First-principles data

Task: estimate the rev-vdW-DF2//r2SCAN+rVV10 result for the reaction WF6 → WF5* + F* (opening one of the surface's Si-O bonds) on methylated a-SiO<sub>2</sub> (SiOCH model) with 2.8 Si-CH<sub>3</sub> and 1.4 OH per nm² (lateral cell area: 1.45 nm²) (remark: r2SCAN+rVV10 missed its lab check on barriers; one patch of a glass that a learned potential made; the slab may have a lower form).
Answer: activation barrier relative to the adsorbed state 1.06 eV and apparent barrier (transition state vs. separated reactants) 0.68 eV

Task: estimate the r2SCAN+rVV10 result for the reaction SiHCl3 → SiHCl2* + Cl* on bare Ge(100), with buckled dimers (p(2×2)) (1.28 nm² cell) (remark: this method missed its lab check on barriers; a lower path may exist).
Answer: activation barrier relative to the adsorbed state 0.44 eV and apparent barrier (transition state vs. separated reactants) -0.05 eV

Q: What does ωB97M-V//r2SCAN+rVV10 give for the reaction N-H* + WF6 → N-WF5* + HF (first ligand exchange) on β-Si<sub>3</sub>N<sub>4</sub>(0001) surface with 6.0 NH<sub>2</sub>/nm² and 6.0 NH/nm² (1.50 nm² slab cell) (remark: r2SCAN+rVV10 missed its lab check on barriers; other bonds change too)?
A: The E<sub>a</sub> from the adsorbed state is 1.08 eV, the apparent activation energy (TS relative to the separated reactants) is 0.08 eV, the E<sub>b</sub>,rev referenced to the adsorbed products is 0.73 eV and the overall barrier height, largest energy difference between any state and a later, higher one, counting desorption is 1.08 eV.

Task: estimate the ωB97M-V//r2SCAN+rVV10 result for the etch step *HfCl2 + HCl(g) → *HfCl2-Cl + H (on 1 O) (HCl splitting its H-Cl bond) on chlorinated monoclinic HfO2(-111), with 2.3 terminal Cl and 6.9 bridging Cl per nm² (at a site where one Hf atom starts bonded to O at 1.98, O at 2.03, O at 2.06, O at 2.17, O at 2.31, Cl at 2.42, Cl at 2.73 Å, 1.31 nm² cell) (remark: not checked against measurements; includes the strain of a crowded layer).
Answer: E<sub>a</sub> from the adsorbed state 2.29 eV, energy of the transition state relative to the isolated reactants 2.02 eV, reverse activation barrier, E<sub>a</sub>,rev 0.21 eV and highest overall barrier between any state and a later state on the energy profile 2.29 eV

Q: What does HSE06-D3(BJ)//r2SCAN+rVV10 give for the reaction SiHCl3(g) → SiHCl2* + Cl* (dissociative adsorption; SiHCl2 goes to the Ge atom and Cl to the Si atom) at two bonded surface atoms (bare Si and bare Ge) on otherwise H-covered Si(110) (1.25 nm² cell) (remark: r2SCAN+rVV10 missed its lab check on barriers)?
A: The E<sub>a</sub> from the adsorbed state is 0.29 eV, the apparent activation energy (TS relative to the separated reactants) is -0.24 eV, the barrier for the reverse reaction is 2.09 eV and the energetic span δE, max(E<sub>j</sub> − E<sub>i</sub>) with state j after state i is 0.29 eV.

Task: estimate the rev-vdW-DF2//r2SCAN+rVV10 result for the reaction SiMe(NMe2)3 → C7H20N3Si* + H* (by C-H scission; SiMe(NMe2)3 = tris(dimethylamino)(methyl)silane) on bare W(110) surface (lateral cell area: 1.13 nm²) (remark: r2SCAN+rVV10 missed its lab check on barriers; a lower path may exist).
Answer: activation barrier relative to the adsorbed state 0.44 eV and apparent barrier (transition state vs. separated reactants) -1.16 eV

Task: estimate the rev-vdW-DF2//r2SCAN+rVV10 result for the reaction N-H* + SiMe3(NMe2) → N-SiMe3* + HNMe2 (SiMe3(NMe2) = (dimethylamino)trimethylsilane) on Si(100)(2×1) saturated with one NH<sub>2</sub>/H pair per dimer (all NH<sub>2</sub> on one side of the row) (lateral cell area: 1.18 nm²) (remark: r2SCAN+rVV10 missed its lab check on barriers).
Answer: activation barrier relative to the adsorbed state 1.19 eV and apparent barrier (transition state vs. separated reactants) 0.70 eV

Q: What does rev-vdW-DF2//r2SCAN+rVV10 give for the reaction SiH2Cl* → SiH2* + Cl* (decomposition of an adsorbed fragment; the group's Cl moves to a surface Si atom that is three or more bonds from its site, and its Si atom bonds to a surface Si atom that is two bonds from its site) at the two atoms of one dimer (Si-SiH2Cl and Si-Cl) on otherwise clean Si(001)-(2×1) with one C substituent in the nearest equivalent top site unbonded to the site (2.36 nm² slab cell) (remark: r2SCAN+rVV10 missed its lab check on barriers; a state with two lone dangling bonds may have a lower, spin-polarized form)?
A: The E<sub>a</sub> is 0.55 eV and the barrier for the reverse reaction is 0.87 eV.

Task: estimate the r2SCAN+rVV10 result for the etch step SF4(g) → F (on 1 Ga) + SF3 (on 1 Ga and 1 N) (SF4 breaking its S-F bond) on bare GaN(10-10) (0.99 nm² cell) (remark: not checked against measurements; no saddle was found).
Answer: activation energy E<sub>a</sub> referenced to the path's starting point 0.00 eV

Q: What does HSE06-D3(BJ)//r2SCAN+rVV10 give for the reaction O-H* + SiPh(OMe)3 → O-SiPh(OMe)2* + MeOH (SiPh(OMe)3 = trimethoxy(phenyl)silane) on amorphous Al<sub>2</sub>O<sub>3</sub> with 7.2 OH/nm² (lateral cell area: 2.22 nm²) (remark: r2SCAN+rVV10 missed its lab check on barriers; a higher saddle may lie on the way; a lower path may exist; an unconfirmed saddle; one patch of a glass that a learned potential made; the saddle may be that of another motion; the slab has a lower form)?
A: The activation barrier relative to the adsorbed state is 0.23 eV and the apparent barrier (transition state vs. separated reactants) is -1.47 eV.

Task: estimate the r2SCAN+rVV10 result for the reaction HfCpCl3 → Hf(C5H5)Cl2* + Cl* (HfCpCl3 = trichloro(cyclopentadienyl)hafnium) on bare Cu(111) surface (lateral cell area: 0.88 nm²) (remark: this method missed its lab check on barriers).
Answer: activation barrier relative to the adsorbed state 0.08 eV and apparent barrier (transition state vs. separated reactants) -1.09 eV

Q: What does RPBE//r2SCAN+rVV10 give for the reaction O-H* + HfI4 → O-HfI3* + HI on O-terminated TiN(111) with 1 ML O on the sites of the next N layer and H on 1/3 of the O atoms (lateral cell area: 0.93 nm²) (remark: r2SCAN+rVV10 missed its lab check on barriers)?
A: The activation barrier relative to the adsorbed state is 0.81 eV and the apparent barrier (transition state vs. separated reactants) is 1.21 eV.

Q: What does ωB97M-V//r2SCAN+rVV10 give for the reaction N-H* + SiH3(NiPr2) → N-SiH3* + HNiPr2 (first ligand exchange) on AlN(10-10) fully covered by NH<sub>2</sub> on the top Al sites and H on the top N sites, one per site (0.93 nm² slab cell) (remark: r2SCAN+rVV10 missed its lab check on barriers; a higher saddle may lie on the way)?
A: The E<sub>a</sub> from the adsorbed state is 1.02 eV, the apparent activation energy (TS relative to the separated reactants) is 0.41 eV, the E<sub>b</sub>,rev referenced to the adsorbed products is 1.01 eV and the overall barrier height, largest energy difference between any state and a later, higher one, counting desorption is 1.02 eV.